{"formula": "pristine AlN (10-10) facet", "case": "surface Al atom (bonded to 3 N, and to O of the adsorbate; level with the adsorbate-free surface's top heavy atom; one of 2 alike) beside reacted HCOOH (split into CHO2 (on Al) and H (on N)), coverage 1.08 per nm²", "xc": "r2SCAN+rVV10", "remark": "other products may be lower", "shortest Al–N bond length [Å]": 1.80, "d_max(Al–N) [Å]": 1.90, "Al–O bond length to the adsorbate [Å]": 1.87}